DFT results

tetragonal LiAg3 in #139, (100) surface, slab thickness = 5.9 Å by PBE+D4 (remark: doubtful) -> DOS near EF (about ±0.2 eV) 0.357 states/eV per atom
Mg3Cu5 in Amm2, (010) surface, 6.0 Å film by GGA-PBE (remark: doubtful: the k-mesh, or the interpolation on it, may be too coarse) -> DOS near EF (about ±0.2 eV) 0.435 states/eV per atom
orthorhombic Sc3RuC4 in #71, (100) surface, slab thickness = 8.2 Å by GGA-PBEsol -> DOS near EF (about ±0.2 eV) 0.589 states/eV per atom
HfTiSi2 in Pmn21 by GGA-PBEsol -> DOS near EF (about ±0.2 eV) 0.270 states/eV per atom
ZrTe2 in P-3m1, sheet, 1 layer by LDA (VWN) -> DOS near EF (about ±0.2 eV) 0.350 states/eV per atom
aluminium, (001) surface, slab thickness = 22.1 Å by r2SCAN+D3(BJ) -> DOS near EF (about ±0.2 eV) 0.347 states/eV per atom
tetragonal Fe2SSe in #99, atomically thin sheet, 2-layer-thick film by LDA (remark: doubtful) -> DOS near EF (about ±0.2 eV) 0.626 states/eV per atom
orthorhombic HfTi3 in #47 by GGA-PBE -> DOS near EF (about ±0.2 eV) 1.680 states/eV per atom